AM05 run on B2 CoAl (Pm-3m), at 6 GPa finished: density of states within about 0.2 eV of the Fermi energy = 0.385 states/eV per atom, mean Fermi velocity ⟨vF⟩ = 3.056 10⁵ m/s
PBE run on CMo₂N₂Nb (Pm), -3.6% (001) biaxial strain finished: density of states within about 0.2 eV of the Fermi energy = 0.359 states/eV per atom
rev-vdW-DF2 run on Al₃Ni₅Zn₂ (P4/mmm), -1% (100) biaxial strain finished: density of states within about 0.2 eV of the Fermi energy = 0.506 states/eV per atom
PBE run on ordered Sn₀.₅Ge₁.₅Pb (I-4m2) finished: density of states within about 0.2 eV of the Fermi energy = 0.129 states/eV per atom, polycrystalline shear modulus in the Voigt-Reuss-Hill approximation = 21.49 GPa, isotropic Young's modulus in the Voigt–Reuss–Hill (VRH) scheme = 54.37 GPa, c11 = 71.09 GPa, c12 = 16.35 GPa, c13 = 28.60 GPa
AM05 run on BiFe₂O₆Ru (R3), P = 3 GPa finished: density of states within about 0.2 eV of the Fermi energy = 0.532 states/eV per atom, near-EF spin polarization = -85.59 %, largest single-site spin moment (m_max) = 3.408 μ_B
PBEsol run on Co₆NiPt (P-6m2), uniaxial [0001] strain of -0.8% finished: density of states within about 0.2 eV of the Fermi energy = 0.693 states/eV per atom, near-EF spin polarization = -52.48 %, largest single-site spin moment (m_max) = 1.683 μ_B, strain energy = 0.908 meV per atom, uniaxial stress (tension positive) = -3.132 GPa
WC run on Ga₂Pt₂SrTi (Imm2), P = 0.5 GPa finished: density of states within about 0.2 eV of the Fermi energy = 0.694 states/eV per atom
LDA run on AlGa₂InSe₆ (R3), uniaxial [0001] strain of -1% (remark: doubtful: the k-mesh, or the interpolation on it, may be too coarse) finished: density of states within about 0.2 eV of the Fermi energy = 0.012 states/eV per atom
PBE run on Nb2S2SeTe (P3m1) finished: density of states within about 0.2 eV of the Fermi energy = 1.021 states/eV per atom
WC run on Ag₂CoPb (Fm-3m) (remark: not the ground state) finished: density of states within about 0.2 eV of the Fermi energy = 0.928 states/eV per atom, mean Fermi velocity ⟨vF⟩ = 2.722 10⁵ m/s, near-EF spin polarization = -68.92 %, largest single-site spin moment (m_max) = 1.623 μ_B
AM05 run on Au₃InNi₃Sn (Pmm2) finished: density of states within about 0.2 eV of the Fermi energy = 0.863 states/eV per atom, near-EF spin polarization = -24.45 %, largest single-site spin moment (m_max) = 0.335 μ_B
PBE run on Al2Au (I4/mcm), +2.25% biaxial strain in the (110) plane, other dimensions held finished: density of states within about 0.2 eV of the Fermi energy = 0.367 states/eV per atom